According to r²SCAN, an O vacancy with added NH near the interface of amorphous SiO2 on amorphous InGaZnO4 (6.4 Å into the amorphous InGaZnO4 from interface 1) (remark: one site in one model; a metastable level in HSE06; the glass itself may hold the carrier; the same calculation in HSE06 missed its lab check) has a +1/0 trap level above the valence band edge of amorphous InGaZnO4 of 0.22 eV.
According to r²SCAN, Ga-site Cu with added H close to the a-Al2O3/a-InGaZnO4 interface (1.9 Å into the amorphous InGaZnO4 from interface 1) (remark: one site in one model; one charge is only metastable; the glass itself may hold the carrier; includes a wider rearrangement of the stack; its depth differs with its charge; the same calculation in HSE06 missed its lab check) has a +2/+1 trap level above the valence band edge of amorphous InGaZnO4 of -0.72 eV.